PbIrV (space group F4̄3m) | mBEEF | direction-averaged hole mass mh (harmonic mean) 0.825 m_0
In₂MgSeS₃ (space group P1) | r2SCAN meta-GGA | direction-averaged hole mass mh (harmonic mean) 0.574 m_0 | frequency of the highest optical mode at Γ in the computed cell 344.1 cm-1 | excess enthalpy over a mechanical mixture of I4̄ MgIn₂Se₄ and I4̄ MgIn₂S₄ 1.694 meV/atom
Si₅Sn (space group I4̄m2) | vdW-DF3-opt2 (remark: doubtful: the gap is so narrow that the bands may be inverted) | direction-averaged hole mass mh (harmonic mean) 0.183 m_0
CaSrS₂ (space group R3̄m) | PBEsol+D3 | direction-averaged hole mass mh (harmonic mean) 0.465 m_0
SrSiAs2 (space group I-42d) | DFT (PBEsol) | direction-averaged hole mass mh (harmonic mean) 0.231 m_0 | isotropic shear modulus μ (Hill approximation) 20.18 GPa | isotropic Young's modulus in the Voigt–Reuss–Hill (VRH) scheme 53.25 GPa | single-crystal elastic constant C11 114.7 GPa | single-crystal elastic constant C12 47.95 GPa
HfAuAl (space group F-43m) | DFT-LDA | direction-averaged hole mass mh (harmonic mean) 0.256 m_0 | isotropic shear modulus μ (Hill approximation) 65.97 GPa | isotropic Young's modulus in the Voigt–Reuss–Hill (VRH) scheme 171.7 GPa | single-crystal elastic constant C11 213.3 GPa | single-crystal elastic constant C12 109.8 GPa
PtF2Br2 (space group Cmmm) | r2SCAN+D3(BJ) (remark: doubtful) | direction-averaged hole mass mh (harmonic mean) 1.163 m_0
Sn₃ZrS₈ (space group R3̄m) | r2SCAN+rVV10 | direction-averaged hole mass mh (harmonic mean) 0.989 m_0
BiYK₂S₄ (space group P2/m) | DFT (PBEsol) (remark: doubtful) | direction-averaged hole mass mh (harmonic mean) 0.864 m_0
La₂K₂SSe₃ (space group P3m1) | vdW-DF-cx (remark: doubtful) | direction-averaged hole mass mh (harmonic mean) 0.785 m_0
ScAlN2 (space group R3m), at 16 GPa | DFT (PBEsol) (remark: doubtful) | direction-averaged hole mass mh (harmonic mean) 2.175 m_0
HgGa2Se2Te2 (space group C2) | r2SCAN+rVV10 | direction-averaged hole mass mh (harmonic mean) 0.222 m_0
ZnLiCsO₂ (space group P3m1) | DFT-LDA | direction-averaged hole mass mh (harmonic mean) 2.369 m_0
BiRbK₂F₆ (space group R3) | vdW-DF-cx (remark: doubtful) | direction-averaged hole mass mh (harmonic mean) 6.475 m_0
SnAlRe (space group I4mm) | TASK (remark: doubtful) | direction-averaged hole mass mh (harmonic mean) 0.592 m_0
AgKRb₄Te₂H₂ (space group I4/mmm) | DFT-LDA | direction-averaged hole mass mh (harmonic mean) 0.455 m_0